formula	symmetry	case	method	result
Y3NTe3	P21/c	-	r2SCAN + SOC	undoped electrical conductivity over relaxation time at 600 K 1.8e-05 ×10¹⁸ per Ω m s
LaCo2Ge	P63/mmc	-	r2SCAN	rigidity modulus 34.9 GPa; Young modulus 93.0 GPa
film of tetragonal NbRu (111) on rhombohedral SrCN2 (01-12)	-	-	r2SCAN+rVV10	interfacial dipole energy 1.64 eV
GaAs	-	gallium–selenium complex (GaAs–SeAs)	r2SCAN	lowest energy found at a separation of 5.67 Å relative to the nearest-neighbor pair (charge state -1) 0.18 eV
Mg2MnN2	C2/m	-	r2SCAN + SOC	m_orb(Mn) for M ∥ b -0.010 μB; Mn orbital magnetic moment (spin quantization axis along [3 0 −4]) 0.004 μB
VPdPt2	I4/mmm	-	r2SCAN	electric field gradient V_zz at Pt 4.53 ×10²¹ V/m²; asymmetry parameter of the electric field gradient at Pt 0.07
BaZn2(BO3)2	P212121	at 300 K	r2SCAN	lattice thermal conductivity (κ_l) along [100] 1.1 W m⁻¹ K⁻¹; lattice thermal conductivity along the b axis 1.0 W m⁻¹ K⁻¹; κ_L along c 1.1 W m⁻¹ K⁻¹
La5Pt4Au	Immm	197Au nuclear gamma resonance (NGR) spectrum	r2SCAN	quadrupole splitting ΔE_Q of Au 0.79 mm/s; electric field gradient V_zz at Au 7.40 ×10²¹ V/m²; asymmetry parameter of the electric field gradient at Au 0.18
WMo2Fe	Cmm2	-	r2SCAN + SOC	m_orb(W) for M ∥ b 0.027 μB; orbital magnetic moment of iron with spins along c 0.074 μB
LaRuPtGa2	P4/nmm	-	r2SCAN	electric field gradient V_zz at Pt -2.71 ×10²¹ V/m²; asymmetry parameter of the electric field gradient at Pt 0.00
Sr2ZnFeO6	Fm-3m	-	r2SCAN	magnetic ordering (Curie) temperature 104 K; mean-field ordering temperature 111 K; Θ_CW 111 K; spin wave (SW) bandwidth W_SW 17 meV
Sr5Ga2N4	Cmce	-	r2SCAN	distance between the nearest gallium and nitrogen atoms 1.94 Å; distance between the nearest strontium and nitrogen atoms 2.56 Å